Simulation summary

TiN(111), with a full layer of F in the places of the next N versus amorphous Si3N4 with 4.3 NH2 and 4.3 NH per nm², initial uptake of MoF6 with no inhibitor, precursor pressure of 10 Pa by transition-state theory on optB88-vdW//r2SCAN+rVV10 (no better than guessing on published processes) (remark: r2SCAN+rVV10 missed its lab check on sticking probabilities; first steps on ideal surfaces, not a film's selectivity; one patch of a glass that a learned potential made; the slab has a lower form; this approach missed its lab check on selectivity) → log10 of the uptake rate on F-covered TiN over that on Si3N4 (250 °C) 0.5